formula	case	functional	remark	result
Al(N(CH3)2)F adsorbed on Al-terminated Al3Ta(110)	-	RPBE//rev-vdW-DF2	the same calculation in rev-vdW-DF2 missed its lab check	formation energy (against Al(s), CH4(g), NH3(g), HF(g) and H2(g)) 0.01 eV
V_O near the SiO2/4H-SiC(11-20) interface	0.6 Å into the amorphous SiO2 from interface 1, at a site bonded to 2 Si, Fermi level at the VBM of 4H-SiC, against O2 molecules	HSE06	one site in one model; not checked against measurements	formation energy (charge +2) 4.65 eV; formation energy (charge +1) 4.65 eV; formation energy (charge 0) 4.78 eV
interstitial O in amorphous InGaZnO4 of low density (4.75 g/cm³)	at a site where it rests at charge 0 as a peroxide ion, with O bonded to Ga at 1.91 Å, Zn at 2.03 Å, and O bonded to Ga at 1.89 Å, Zn at 2.20 Å, Fermi level at the conduction band minimum, against ½O2	r²SCAN	a learned potential made the glass; not checked against measurements, and a related check on crystals missed; one site in one model	formation energy (charge 0) 0.91 eV; formation energy (charge -2) -0.83 eV
surface-bound SiCH3 on silicon-terminated C54-TiSi2(111)	-	rev-vdW-DF2	this method missed its lab check	formation energy (against CH4(g), SiH4(g) and H2(g)) -0.02 eV